Task: estimate the r2SCAN+U result for a (1 0 0) slab of NbMnF6 [Fm-3m] (F-terminated, with MnNbF4 beneath).
Answer: surface formation energy 0.23 J m⁻²

Task: estimate the r2SCAN+rVV10 result for VNb2S6 [C2/m].
Answer: E_exfol 20.8 meV/Å², exfoliation energy E_exf 69 meV per atom, E_exf (lower-energy stacking) 23.0 meV/Å², density of states D(EF) of the free-standing layer 0.40 per eV per atom and monolayer work function 5.75 eV